Crystal & Case & Theory & Remark & Result \\
\hline
hydrogen interstitial close to the amorphous Al2O3/amorphous In3GaZn2O8 interface & host a-Al2O3, depth from interface 1: 3.2 Å, bonded neighbors: 1 O at q = +1, 2 Al and 1 Zn at q = -1 & HISS & one site in one model; a metastable level in HSE06; its depth differs with its charge; the same calculation in HSE06 missed its lab check & transition level above valence band of amorphous In3GaZn2O8 (0/-1) 2.84 eV \\
missing O atom near the interface of amorphous HfO2 with amorphous In3GaZn2O8 & 0.5 angstroms inside the In3GaZn2O8 (amorphous) from interface 2 & HISS & one site in one model; one charge is only metastable; the defect moves or rebonds away from this site; a lower structure may be missing; the same calculation in HSE06 missed its lab check & transition level above valence band of amorphous In3GaZn2O8 (+2/+1) 4.46 eV \\